| Compound | Space group | System | Functional | Remark | Result |
|---|---|---|---|---|---|
| CsHgAs3O6 | No. 146 | - | MACE-MPA-0 (machine-learned potential) | - | lowest Γ-point phonon frequency excluding acoustic modes (imaginary reported as negative) 50.14 cm^-1 |
| Fe5Co2Pd | No. 119 | - | PBEsol+DMFT | - | largest lasting magnetic moment of any d shell in the paramagnetic regime 2.330 μB; maximum equal-time d-shell moment 2.637 μB |
| SnHg3S4 | No. 215 | +2% (001) biaxial strain, out-of-plane dimension fixed | PET-OMAD-S+D3(BJ) (machine-learned potential) | - | E_strain 6.670 meV/atom; average in-plane stress (σxx + σyy)/2 (tensile > 0) 2.013 GPa |
| CsSnSbBr6 | No. 149 | - | r2SCAN | - | average volume per atom 43.6 A^3/atom |
| MoP | No. 194 | +1% equibiaxial strain in (0001) | r2SCAN | - | average DOS within approximately ±0.2 eV of the Fermi level 0.406 states/eV per atom; ⟨vF⟩ 6.066 10⁵ m/s; E_strain 3.019 meV/atom; average in-plane stress (σxx + σyy)/2 (tensile > 0) 3.555 GPa |
| FeTi2Te4 | C2/m | - | PET-OMat-S (machine-learned potential) | without LO-TO splitting | highest optical phonon frequency at Γ 248 cm^-1 |
| Co3PtAl2 | No. 8 | - | HSE06 | doubtful | average volume per atom 13.3 A^3/atom |
| Sc2S | No. 186 | 1 GPa | r2SCAN | - | average volume per atom 20.5 A^3/atom |
| ScZrTaO6 | P42nm | at 20 GPa | HSE06 | - | calculated minimum vertical band gap 4.900 eV |
| La3Ni2N6 | No. 139 | 6 GPa | MS-B86bl | - | calculated bandgap energy 0.00 eV |
| RbSc5Te8 | No. 12 | -2% uniaxial strain parallel to [100] | HSE06 | - | calculated minimum vertical band gap 1.195 eV |
| HgSiSe | No. 156 | - | OFR2 | - | formation energy per atom 0.04 eV atom⁻¹ |
| SnPdTe3Se | P3m1 | +1.5% biaxial strain in the (0001) plane | vdW-DF2 | - | average DOS within approximately ±0.2 eV of the Fermi level 0.446 states/eV per atom |
| Ag2In4BiSbSe4 | C222 | - | PET-MAD-S 1.6+D3(BJ) (machine-learned potential) | - | formation energy per atom -0.33 eV atom⁻¹ |
| ordered Sn0.5Ge0.5S0.5Te0.5 | No. 6 | uniaxial strain ∥ [010]: +3%, transverse dimensions constant | r2SCAN+rVV10 | - | ⟨dNN⟩ 2.636 angstrom; shortest Te–neighbor distance in the first coordination shell 2.736 angstrom; maximum first-shell Te–neighbour separation r_max 2.935 angstrom |
| NbVO5 | No. 9 | uniaxial strain ∥ [010]: +3%, transverse dimensions constant | LAK | doubtful | electron effective mass 1.95 m_0 |
| C13H6F4O4Te | No. 19 | - | rVV10 | without LO-TO splitting | highest optical phonon frequency at Γ 3166 cm^-1 |
| NaSbS2 | No. 15 | - | MACE-MPA-0 (machine-learned potential) | - | shear modulus (VRH average) 14.48 GPa; Young's modulus (Voigt–Reuss–Hill average) 35.64 GPa; Poisson's ratio νH in the Hill approximation 0.231; isotropic aggregate VP 3.457 km s⁻¹; polycrystalline transverse sound velocity 2.045 km s⁻¹; elastic Debye temperature θD 230.5 K |
| V6PdSn | P3 | - | PBEsol | - | average DOS within approximately ±0.4 eV of the Fermi level 1.251 states/eV per atom |
| PdF2 | No. 136 | constrained to the NiF2 lattice | PBEsol | - | ⟨dNN⟩ 1.925 angstrom; average distance from the Pd site to its 6 nearest neighbors 1.999 angstrom |
| In4SbAs3Ge4S4 | No. 160 | - | r2SCAN | - | average volume per atom 26.1 A^3/atom |
| Ru2Co2Ni | No. 107 | - | PBEsol | - | average volume per atom 11.5 A^3/atom |
| CdAsP | No. 5 | 1.5 GPa | r2SCAN | - | unit-cell parameter a 7.368 angstrom; b 5.625 angstrom; c-axis length 6.326 angstrom; density 5.794 g/cm^3; ⟨dNN⟩ 2.485 angstrom; shortest Cd–neighbor distance in the first coordination shell 2.828 angstrom |
| Zr2InN | P63/mmc | - | AM05 | - | calculated bandgap energy 0.00 eV |
| ScPtAuCu | No. 47 | +1.5% equibiaxial strain in (001) | HSE06 | - | calculated bandgap energy 0.00 eV |
| SrMgCdSi2 | No. 131 | - | TM | - | average DOS within approximately ±0.2 eV of the Fermi level 0.358 states/eV per atom |
| SrMg2Nb2O8 | No. 160 | - | r2SCAN-L | - | average volume per atom 13.9 A^3/atom |
| W2HfS5Te | No. 8 | - | r2SCAN+D3(BJ) | doubtful | hole eff. mass (directional harmonic avg.) 1.753 m_0 |
| PtCo2Ge4 | No. 166 | - | LDA | - | calculated bandgap energy 0.00 eV |
| ordered Ba3Si0.5Ge0.5O | No. 121 | +1.5% uniaxial strain parallel to [110] | mBEEF | - | E_strain 0.892 meV/atom; uniaxial stress (+ tensile, − compressive) 0.756 GPa |
| NbRuNiSi3 | R3m | - | PET-OMat-S (machine-learned potential) | - | formation energy per atom -0.35 eV atom⁻¹ |
| MnCoSe2 | No. 115 | - | rVV10 | doubtful | lowest Γ-point phonon frequency excluding acoustic modes (imaginary reported as negative) 106.1 cm^-1 |